a mean-field microkinetic model on RPBE//rev-vdW-DF2 (worse than guessing on published processes) run on thermal ALD cycle MoO₂Cl₂ → purge → SiH₄ → purge → H₂ → purge for MoSi₂ on Si-terminated MoSi₂(112) of the tetragonal phase, doses: 10 Pa for 2 s then 100 Pa for 10 s then 100 Pa for 10 s, with 5 s purges (remark: this model missed its lab check; some by-products' volatility is assumed; saturation is unsure, as dense layers rebuild the surface; no growth of MoSi2, with solid SiO2 favoured; that may be false, as this functional puts deposition too far uphill; not yet steady) finished: net Mo growth per cycle (100 °C) = 0.00 atoms/nm², net Si growth per cycle (100 °C) = 0.00 atoms/nm², net Mo growth per cycle (200 °C) = 0.00 atoms/nm², net Si growth per cycle (200 °C) = 0.00 atoms/nm², net Mo growth per cycle (300 °C) = 0.00 atoms/nm², net Si growth per cycle (300 °C) = 0.029 atoms/nm²